crystal  symmetry  functional  remark  result
InTe  R-3m  r2SCAN+rVV10  -  calculated Eg (monolayer) 1.92 eV; calculated minimum vertical band gap of the free-standing layer 1.96 eV; calculated single-layer band gap including spin-orbit interaction 1.79 eV
HfSe3  P21/m  HSE  -  calculated Eg (monolayer) 1.19 eV
GeP  P-3m1  HSE  -  calculated Eg (monolayer) 1.39 eV
HoSI  Pmmn  HSE  4f levels left out  calculated Eg (monolayer) 3.68 eV
Nb3TeI4Cl3  P3m1  r2SCAN+rVV10  -  calculated Eg (monolayer) 1.04 eV; calculated single-layer band gap including spin-orbit interaction 1.01 eV
GaPtTe4  C2/m  r2SCAN+rVV10  -  calculated Eg (monolayer) 0.00 eV
IrCoCa2  R3m  r2SCAN+rVV10  -  calculated Eg (monolayer) 0.00 eV
ZrSiTe  P4/nmm  r2SCAN+rVV10  -  calculated Eg (monolayer) 0.00 eV
C14H24N6Rb2  P-1  HSE  -  calculated Eg (monolayer) 1.44 eV
FeMn3Cl8  C2/m  HSE  -  calculated Eg (monolayer) 3.63 eV
La4ON2  R-3m  r2SCAN+rVV10  -  calculated Eg (monolayer) 0.00 eV
UHBrCl  R3m  HSE  -  calculated Eg (monolayer) 2.46 eV
C4H4CdCl2N6  C2/c  HSE  -  calculated Eg (monolayer) 5.51 eV
Pd2Se3  Cmcm  HSE  -  calculated Eg (monolayer) 1.31 eV
LiNH3At  P21  HSE  -  calculated Eg (monolayer) 4.28 eV
CuSe2Br  P21/c  HSE  -  calculated Eg (monolayer) 1.80 eV